Calculated properties

Mo(110) with half a monolayer of O adsorbed at three-fold hollows in a (2×1) pattern, surface Mo atom (bonded to 2 O and 10 Mo, and to C of the adsorbate; 1.1 Å below the adsorbate-free surface's top heavy atom) beside reacted AlMe2(OiPr) (split into C4H10AlO (on Mo and O) and CH3 (on Mo)), adsorbate coverage of 0.89 per nm² by r²SCAN+rVV10 (remark: other products may be lower) => shortest bond length Mo-O 2.06 Å, longest bond length Mo-O 2.08 Å, shortest bond length Mo-Mo 2.61 Å, longest bond length Mo-Mo 3.17 Å, bond length Mo-C (to the adsorbate) 2.46 Å